Simulation summary

We ran r2SCAN+D3(BJ) on CdI2-type HfSe2 (uniaxial ε_[1-100] = +1.6%, ε_⊥ = 0) (remark: without LO-TO splitting) and found that its highest Γ-point phonon frequency is 218 cm⁻¹.

We ran PET-MAD-S 1.6 (machine-learned potential) on tetragonal Ga2InLuN4 [I-4] (remark: without LO-TO splitting) and found that its highest Γ-point phonon frequency is 647 cm⁻¹.

We ran PBEsol on Ti3NbNi2 [Fmm2] (remark: without LO-TO splitting) and found that its highest Γ-point phonon frequency is 319 cm⁻¹.

We ran HSE06 on tetragonal Co2ZrSb2 [I4/mmm] (remark: without LO-TO splitting) and found that its highest Γ-point phonon frequency is 293 cm⁻¹.

When double perovskite TaLuBa2O6 is calculated with PET-MAD-S 1.6 (machine-learned potential) (remark: doubtful: the cell's symmetry or starting geometry may have kept it from a lower structure; without LO-TO splitting), the highest Γ-point phonon frequency is 805 cm⁻¹.

We ran r2SCAN on tetragonal Ta2ZnO6 [P42/mnm] (uniaxial ε_[001] = +3%, ε_⊥ = 0) (remark: without LO-TO splitting) and found that its highest Γ-point phonon frequency is 870 cm⁻¹.

When rhombohedral Ga2InBP4 [R3m] is calculated with MACE-MPA-0 (machine-learned potential) (remark: without LO-TO splitting), the highest Γ-point phonon frequency is 591 cm⁻¹.

We ran r2SCAN on rhombohedral ScLaS2 [R-3m] (using the LaYS2 cell parameters) (remark: without LO-TO splitting) and found that its highest Γ-point phonon frequency is 253 cm⁻¹.

We ran MACE-MPA-0 (machine-learned potential) on hexagonal PdBa [P63/mmc] (remark: without LO-TO splitting) and found that its highest Γ-point phonon frequency is 135 cm⁻¹.

When monoclinic HgCd3Se2STe [Cm] is calculated with PET-OMat-S+D3(BJ) (machine-learned potential) (remark: without LO-TO splitting), the highest Γ-point phonon frequency is 251 cm⁻¹.

We ran PET-OMat-S+D3(BJ) (machine-learned potential) on orthorhombic MgGe2O5 [Cmcm] (remark: without LO-TO splitting) and found that its highest Γ-point phonon frequency is 829 cm⁻¹.

We ran r2SCAN+D3(BJ) on triclinic Hf2S4Br3Cl [P1] (remark: without LO-TO splitting) and found that its highest Γ-point phonon frequency is 554 cm⁻¹.

We ran r2SCAN on rhombohedral Hg2Mg2S3Se [R3m] (ε_biax = -3% in the (11-20) plane, all other strains zero) (remark: without LO-TO splitting) and found that its highest Γ-point phonon frequency is 387 cm⁻¹.

We ran PBEsol on Ca4As2BrI [R-3m] (on the lattice of Sr4As2BrI) (remark: without LO-TO splitting) and found that its highest Γ-point phonon frequency is 205 cm⁻¹.

We ran r2SCAN on rhombohedral VBiSrBaO6 [R3] (remark: without LO-TO splitting) and found that its highest Γ-point phonon frequency is 760 cm⁻¹.

When hexagonal Hf2N2S [P63/mmc] is calculated with PBEsol (remark: without LO-TO splitting), the highest Γ-point phonon frequency is 634 cm⁻¹.